First-principles data

compound; system; method; remark; result
C at the Σ7 (321)[-111] symmetric tilt grain boundary in fcc Ir; substituting on the most open Ir site, one solute atom per 0.83 nm²; DFT-r2SCAN; "this method missed its lab check; the solute relaxes over 1 Å off that site"; segregation energy from interstitial solution in bulk iridium (negative when the solute is bound) -0.56 eV
B at the coincidence interface of Ir(111) with O-terminated α-quartz SiO2(0001); one solute atom per 0.83 nm², matched at 13:4 surface cells, rotated by 13.9°, SiO2 strained by -0.4% and -0.4%; DFT-PBEsol; "not checked against measurements; an idealized interface, with no sites tried inside the SiO2; the partner has distorted; a lower, rearranged form isn't counted"; ΔE_seg for the lowest-energy segregation site, bulk Ir interstitial reference (negative = attractive) -3.14 eV
C segregated to the Ir(111)/Ru(0001) coherent interface; 0.77 nm² of interface per solute atom, supercell with 1:1 surface cells, rotation angle 0°, in-plane strains in Ru of 0.5% and 0.5%; DFT-r2SCAN; "not checked against measurements; an idealized interface, with no sites tried inside the Ru"; ΔE_seg for the lowest-energy segregation site, bulk Ir interstitial reference (negative = attractive) -0.50 eV
nitrogen at the coincidence-lattice interface of iridium (111) with the titanium-terminated (111) face of TiN; solute coverage 1 atom per 1.02 nm², 16:13 coincidence cell, 13.9° rotation, TiN strained 0.8% and 0.8%; DFT-PBEsol; "not checked against measurements; an idealized interface, with no sites tried inside the TiN"; ΔE_seg for the lowest-energy segregation site, bulk Ir interstitial reference (negative = attractive) -2.81 eV
interfacial B in the Ir(111)/Si3N4(0001) coincidence interface (beta polymorph of Si3N4); solute coverage 1 atom per 1.60 nm², 25:3 coincidence cell, 30° rotation, Si3N4 strained 3.2% and 3.2%; DFT-r2SCAN; "not checked against measurements; an idealized interface, with no sites tried inside the Si3N4"; ΔE_seg for the lowest-energy segregation site, bulk Ir interstitial reference (negative = attractive) -2.64 eV
Ir(111)/double-layer graphene coincidence interface containing H; solute density one per 0.83 nm², 13:16 coincidence cell, 13.9° rotation, graphene strained by -0.5% and -0.5%; r2SCAN+rVV10; "not checked against measurements; an idealized interface, with no sites tried inside the graphene"; ΔE_seg for the lowest-energy segregation site, bulk Ir interstitial reference (negative = attractive) -1.47 eV
N at the coincidence interface of Ir(111) with N-terminated wurtzite AlN(000-1); most stable interstitial site, one solute atom per 0.77 nm², matched at 4:3 surface cells, rotated by 30°, AlN strained by 1% and 1%; DFT-r2SCAN; "not checked against measurements; an idealized interface, with no sites tried inside the AlN"; segregation energy from interstitial solution in bulk iridium (negative when the solute is bound) -1.74 eV
B solute at the Ir(111)∥bcc-Ta(110) CSL interface; 0.77 nm² of interface per solute atom, supercell with 6:5 surface cells, rotation angle 19.5°, in-plane strains in Ta of 0.8% and -1.3%; DFT-PBEsol; "not checked against measurements; an idealized interface, with no sites tried inside the Ta"; ΔE_seg for the lowest-energy segregation site, bulk Ir interstitial reference (negative = attractive) -0.75 eV
N at the coincidence interface of Ir(111) with N-terminated WC-type TaN(0001); lowest-energy interstitial position, area per solute 1.02 nm², commensurate at 16:13 surface cells, twist angle of 13.9°, in-plane strains of 2.7% and 2.7% in TaN; DFT-r2SCAN; "not checked against measurements; an idealized interface, with no sites tried inside the TaN"; segregation energy from interstitial solution in bulk iridium (negative when the solute is bound) -1.46 eV